Computed values

Compound, Case, Functional, Remark, ΔE_bulk of the parent phase relative to the m-phase (P21/c) [meV per cation]
vacuum-separated HfO2 (001) slab containing 8 cation planes and constructed from the non-centrosymmetric orthorhombic structure (space group Pca2_1), "polar axis [001], substitutions of 2 F for one O, 2 per side per 26 Å², surfaces named by the polarization before relaxation", r2SCAN on r2SCAN+rVV10 geometries, not checked against measurements, 61.7
"freestanding ZrO2 membrane with (100) faces and 6 cation layers, derived from the centrosymmetric Pbcn polymorph", "indexing cell 5.0 Å × 5.6 Å × 5.2 Å, H2O uptake of 2 per 29 Å² per side", LDA on r2SCAN+rVV10 geometries, not checked against measurements, 198.1
"substrate-free Hf0.5Zr0.5O2 film 8 cation layers thick, cut parallel to the (112) plane of the tetragonal P42/nmc crystal", "bare slab with cations ordered in alternating Hf and Zr planes, Miller indices for a 3.6 × 3.6 × 5.2 Å cell", LDA on r2SCAN+rVV10 geometries, not checked against measurements, 84.7